Computed values

We ran PBEsol on a random distribution of zirconium vacancies in ZrN in Fm-3m, #225 (Zr-site fraction 6%, overall site fraction 2.9/100) and found that its density of states at the Fermi level is 0.30 states/(eV atom).

We ran PBEsol on Al vacancy in AuAl in P21/m (cell with β = 92°) (remark: the same calculation in r2SCAN missed its lab check on diffusion in compounds) and found that its migration barrier (along b) is 0.73 eV, its activation energy of diffusion, formation plus migration (along b, stoichiometric crystal at 300 °C) is 1.65 eV and its migration barrier counted from the lowest metastable state on its path (along b) is 0.53 eV.

When the gas-phase dissociative electron attachment e⁻ + RhMe2 → RhMe⁻ + CH3 is calculated with r2SCAN-D4//ωB97X-D3(BJ) (remark: not checked against measurements), the thermochemical threshold energy at 0 K is 1.42 eV.

We ran r2SCAN on an O atom (bonded to 1 In, 1 Ga and 1 Zn at 1.83 to 2.08 Å) in reduced-density amorphous InGaZnO4 (ρ = 4.75 g cm⁻³) (defect-free, melt-quenched sample 4) (remark: such values missed their lab check; a learned potential made the glass) and found that its quadrupole coupling C_Q of ¹⁷O is -4.73 MHz and its field-gradient asymmetry η is 0.72.

When an oxygen divacancy in rutile GeO2 in P4_2/mnm, #136 (charge 0, atom: O with 2 Ge at 1.81 to 1.82 Å, 2.8 Å from the defect) is calculated with HSE06 ΔSCF on r2SCAN geometries (remark: such values missed their lab check), the core-level O 1s binding-energy shift (relative to the perfect crystal) is -1.13 eV.

We ran harmonic transition-state theory on RPBE//rev-vdW-DF2 on the step in which adsorbed CH3N(C)CH2 and adsorbed O react to give adsorbed CH3N(C)CH and adsorbed OH on Ru(0001) and found that its log10 of the forward rate constant in s⁻¹ (200 °C, per site at unit coverages) is -2.2, its log10 of the forward rate constant in s⁻¹ (300 °C, per site at unit coverages) is 0.5, its log10 of the forward rate constant in s⁻¹ (400 °C, per site at unit coverages) is 2.5 and its log10 of the backward rate constant in s⁻¹ (300 °C, per site at unit coverages) is 5.8.

We ran r2SCAN on r2SCAN+rVV10 geometries on the reaction Si-O + H2O → Si-OH + H-O of one molecule with one Si-O bond in Si28B6P4O75 model of BPSG with three B and two P for every 14 Si (representative scissile bond of 1.61 Å, attacked Si center 4-fold coordinated by O, departing O 2-fold by Si with a bond angle of 144°) (remark: barely checked against measurements; the glass is a bond-switching model; other bonds change too; probably about 0.2 eV too low, to judge by coupled cluster on molecules; includes the molecule's move from another atom, where it may react more easily) and found that its activation barrier (from the molecule's lowest state beside the bond) is 2.10 eV.

When the gas-phase EI fragmentation SiBr3I + e⁻ → [SiBr3]⁺ + I + 2e⁻ is calculated with ωB97M-V//ωB97X-D3(BJ) (remark: not checked against measurements), the thermochemical threshold energy at 0 K is 10.47 eV.

We ran r2SCAN on an O atom (bonded to 3 In and 1 Zn; 3.08 Å from the defect) at an O vacancy holding one H (charge +1; as H on metal; the missing O was bonded to 3 In and 1 Zn; nearest metals In at 1.9 Å, In at 2.5 Å, Zn at 2.6 Å, In at 2.7 Å and In at 3.3 Å) in amorphous In-Ga-Zn oxide (In:Ga:Zn = 2:1:1) (remark: such values missed their lab check; a learned potential made the glass; includes a lasting rearrangement of the glass) and found that its quadrupole coupling C_Q of ¹⁷O is 2.76 MHz and its field-gradient asymmetry η is 0.66.

When the F–Rh pair (neutral atoms, isolated) (most stable electronic state found, E = 0 for the dissociated atoms) is calculated with scalar-relativistic MP2 (remark: not checked against measurements), the interaction energy (0.3 Å apart) is 3085.3 eV, the interaction energy (0.35 Å apart) is 2105.3 eV, the interaction energy (0.4 Å apart) is 1498.1 eV, the interaction energy (0.45 Å apart) is 1095.3 eV, the interaction energy (0.5 Å apart) is 803.8 eV and the interaction energy (0.6 Å apart) is 430.8 eV.

When the etch step (*Si)GeF3 + H2O(g) → *SiH + GeF3(OH)(g) (H2O breaking the last Ge-Si back bond) on Si(111), with one H on each top Si atom (1.15 nm² cell) is calculated with RPBE//r2SCAN+rVV10 (remark: not checked against measurements), the adsorption energy before reaction (negative if bound) is 0.11 eV, the reaction energy (from the separated reactants to the separated products) is 0.32 eV, the reaction energy (from the separated reactants to the adsorbed products, before desorption) is 0.41 eV and the desorption energy of the gaseous product is -0.09 eV.

We ran HSE06 on r2SCAN+rVV10 geometries on a free-standing (100) film of 6 cation layers cut from monoclinic (P21/c) HfO2 (with 2 H2O taken up on each face per 27 Å² cell) (remark: not checked against measurements; sensitive to the arrangement of H; the k-mesh can miss a band edge) and found that its ionisation energy (mean of both faces) is 7.94 eV, its electron affinity (mean of both faces) is 2.10 eV and its calculated band gap (counting any surface states) is 5.8 eV.